First-principles data

crystal & system & theory & remark & result \\
\hline
a-Al2O3 (7.2 OH/nm²) & WCl5 adsorbed on a full inhibitor layer of (dimethylamino)trimethylsilane (bound by SiMe3(NMe2) + H* → SiC3H9* + C2H7N; 2.7 per nm²), supercell area 1.11 nm², p_gas = 10 Pa & transition-state theory on HSE06-D3(BJ)//r2SCAN+rVV10 & not checked against measurements; one patch of a glass that a learned potential made; the slab has a lower form; with estimated vibrations & log10 of the equilibrium fractional coverage by the intact molecule, ignoring reactions (400 °C) -7.2 \\
Si(100)-(2×1):H with H–Si–Si–H dimers & F atom (bonded to Ta; F-Ta 1.87 Å; one of 4 alike) of intact adsorbed TaF5, surface coverage 0.85 nm⁻² & PBEsol ΔSCF on r2SCAN+rVV10 geometries & not checked against measurements; less sure, as electrons probably drifted into a level that the hole pulls down & core-level F 1s binding-energy shift (relative to F bonded to Ta in gaseous TaF5, 1.88 Å from its heavy neighbour) -2.01 eV \\